amorphous InGaZnO4 (cooled at 270 K/ps), O atom (neighbours Ga at 1.92 Å (which has 5 O), Zn at 1.98 Å (5 O), In at 2.08 Å (6 O)), defect-free, quenched sample 8, 1 eV broadening, energy scale calibrated to ZnO's measured peak | r²SCAN with a full core hole (remark: not checked against measurements; a learned potential made the glass) | O K-edge σ_abs at peak 1 of 4: 0.86 Mb | peak absorption cross section at the oxygen K edge (2nd peak out of 4): 0.84 Mb | σ_abs at the 3rd of 4 O K-edge peaks: 0.82 Mb | cross section at the 4th of 4 maxima in the O K-edge XANES: 0.62 Mb
gallium zinc oxide (amorphous, 5 Ga per 1 Zn), O atom (neighbours Ga at 1.84 Å (which has 4 O), Zn at 2.04 Å (3 O), Zn at 2.06 Å (4 O), Zn at 2.10 Å (5 O); 2.65 Å from the defect) at an O vacancy (charge 0; the missing O was bonded to 1 Ga and 2 Zn; nearest metals Ga at 1.5 Å, Zn at 1.6 Å, Zn at 2.5 Å, Ga at 3.2 Å and Ga at 3.5 Å), broadened by 1 eV, energy scale aligned to the experimental peak of ZnO | LAK with a full core hole on r²SCAN geometries (remark: not checked against measurements; a learned potential made the glass) | O K-edge σ_abs at peak 1 of 5: 1.01 Mb | peak absorption cross section at the oxygen K edge (2nd peak out of 5): 1.00 Mb | σ_abs at the 3rd of 5 O K-edge peaks: 0.73 Mb | cross section at the 4th of 5 maxima in the O K-edge XANES: 0.62 Mb | cross section at the 5th of 5 maxima in the O K-edge XANES: 0.35 Mb